First-principles data

tetragonal ZrO₂ in P42/nmc with Al at 6.25% of the cation sites, compensating O vacancies at 1.56% and non-compensating O vacancies at 3.12% of the O sites, zero stress, one Zr₃₀Al₂O₆₁ special quasirandom structure (SQS); PBEsol (remark: not checked against measurements); mean optical permittivity: 6.00
the gas-phase ion-pair formation e⁻ + Co(OAc)2 → Co(OAc)⁺ + OAc⁻ + e⁻; PBE0-D3(BJ)//ωB97X-D3(BJ) (remark: not checked against measurements); thermochemical threshold energy at 0 K: 8.87 eV
zinc-blende InAs [F-43m], interstitial Cu, charge +1; HSE06; distance from Cu to As (the 3 nearest As): 2.51 Å; distance from Cu to In (the 3 nearest In): 2.83 Å; distance from Cu to As (the 4th nearest As): 3.30 Å
aqueous cleavage of the B-O bond of B(OH)2-OSi(OH)3 (a cluster model of borosilicate glass) by HF with HCl, 3 extra explicit H2O, [preassociated etchant] = 1 M, associative alternative to the lowest-energy path found; LC-ωPBE-D3(BJ)/SMD//B3LYP-D4 (remark: this method missed its lab check); Gibbs energy barrier at 25 °C (largest rise from the reactants or any minimum reached first): 45.5 kJ/mol
fluorinated monoclinic HfO₂(1̄11) with a surface F density of 18.3 × 10¹⁴ cm⁻², surface Hf atom (bonded to 4 F and 4 O; 2.2 Å below the adsorbate-free surface's top heavy atom) beside intact adsorbed Mo(CO)6, adsorbate coverage of 0.76 per nm²; r2SCAN+rVV10 (remark: the surface is metastable, as it has a lower form; a bond of the surface opens); shortest bond length Hf-F: 1.89 Å; longest bond length Hf-F: 2.23 Å; shortest bond length Hf-O: 2.10 Å; longest bond length Hf-O: 2.40 Å
GeSi3 [P-4m2], Cd on Si's site, an ordered alloy, on the 2g site with 2 Si + 2 Ge neighbours at a mean 2.38 Å; DD-RSH-CAM (remark: a charge may not be stable; a further charge may be stable; this method missed its lab check); lowest stable charge: -2 e
first transition state in the aqueous cleavage of the Si-O bond of Si-OH at a corner of the cage Si4O6, whose other corners bear H (a cluster model of SiO2) by HF with H3O⁺, 3 further explicit waters, etchant at 1 mol/L, its parts already together, associative path; at this point: Si-F forms; ωB97M-V/SMD//B3LYP-D4; Si-O Wiberg bond order (bond to the leaving group): 0.81; intrinsic atomic orbital charge on the central Si: 1.90 e; intrinsic atomic orbital charge on the leaving O: -0.88 e; Si-F Wiberg bond order (forming bond): 0.21
hydroxylated m-ZrO₂(1̄11) with 4.5 bridging OH/nm², MoO2Cl2 adsorbed on a full inhibitor layer of butanethiol (bound by BuSH + OH* → C4H9S* + H2O; 3.0 per nm²), less one molecule per cell,, in-plane cell area 1.33 nm²; transition-state theory on HSE06-D3(BJ)//r2SCAN+rVV10 (remark: not checked against measurements; with estimated vibrations); Arrhenius activation energy of molecular desorption (400 °C): 2.54 eV; log10 of the rate constant of molecular desorption in s⁻¹ (250 °C): -5.9; log10 of the rate constant of molecular desorption in s⁻¹ (400 °C): -0.4; log10 of the rate constant of molecular desorption in s⁻¹ (550 °C): 3.1
the reaction WF6* + SiI3* → WF5* + SiFI3* on Si-terminated tetragonal WSi2(112); rev-vdW-DF2 (remark: this method puts whole depositions too far uphill); reaction energy (each species adsorbed separately): 0.18 eV
ZrO₂ in the polar orthorhombic Pca2_1 structure with Y replacing 6.25% and Si replacing 3.12% of the cations, charge-balanced by vacancies on 1.56% of the O sites, no applied stress, random alloy modelled by one Zr₂₉Y₂SiO₆₃ SQS, single-domain, axis convention: 1 the longest axis, 3 parallel to P on the fluorite-referenced branch; r2SCAN+rVV10 (remark: not checked against measurements; functionals disagree widely); piezoelectric constant e33: -0.76 C/m²
otherwise clean Si(001)-2×1 with rebonded SB steps, reaction CH3* + H* → CH4(g) (recombinative desorption) at the two atoms of the upper terrace's last dimer (Si-CH3 and Ge-H), 4.73 nm² cell; RPBE//r2SCAN+rVV10 (remark: r2SCAN+rVV10 missed its lab check on barriers; a structure isn't fully relaxed; the steps were kept buckled, though a level form with spins is lower in some methods); activation barrier: 2.30 eV
a free-standing (110) film of 10 cation layers cut from rock salt (Fm-3m) MgO, 2×2 cell, with 3 H2O taken up on each face per 50 Å² cell; r2SCAN+rVV10 (remark: not checked against measurements; sensitive to the arrangement of H); effective coordination number in cation layer 1 (counted from the face with the higher vacuum level): 5.0; effective coordination number in cation layer 2 (counted from the face with the higher vacuum level): 5.9; effective coordination number in cation layer 3 (counted from the face with the higher vacuum level): 6.0; effective coordination number in cation layer 4 (counted from the face with the higher vacuum level): 6.0; effective coordination number in cation layer 5 (counted from the face with the higher vacuum level): 6.0; effective coordination number in cation layer 6 (counted from the face with the higher vacuum level): 6.0
ZrO₂:La (tetragonal P42/nmc, 6.25 cat.% La, compensating V_O at 1.56% of O sites, dopants sequentially filling adjacent cation planes ⊥ polar-phase c axis), σ = 0, Zr₃₀La₂O₆₃ supercell; PBEsol (remark: not checked against measurements); mean optical permittivity: 5.54
amorphous InGaZnO₄ (a-InGaZnO₄), O atom (bonded to 3 In and 1 Zn; to 3 In without the defect; 3.97 Å from the defect) at interstitial H (charge +1; as a hydroxyl; nearest metals Ga at 2.4 Å, Zn at 2.4 Å, Zn at 2.5 Å, Zn at 2.8 Å and Ga at 2.9 Å); r2SCAN (remark: such values missed their lab check; a learned potential made the glass); quadrupole coupling C_Q of ¹⁷O: 3.18 MHz; field-gradient asymmetry η: 0.43
CH₂CHCH₂* → CH₂CH* + CH₂* on Co/Si-terminated CoSi(100); RPBE//rev-vdW-DF2 (remark: the barrier may be too low, as DFT didn't follow the whole path); activation barrier from the adsorbed reactant: 1.20 eV
Zr-doped β-Ga₂O₃ (C2/m, 8.33% of Ga sites substituted, 3.2×10²¹ cm⁻³), ordered array of neutral impurities, 6 nearest-neighbor O, pure host's r2SCAN lattice, spin-orbit coupling neglected; TASK on r2SCAN geometries (remark: not checked against measurements; dopant states pin the Fermi level, so the carrier count is an estimate); dopant scattering potential for electrons (rms matrix element times cell volume, between states 0.87 Å⁻¹ apart and 1.74 eV from the band edge): 29 eV Å³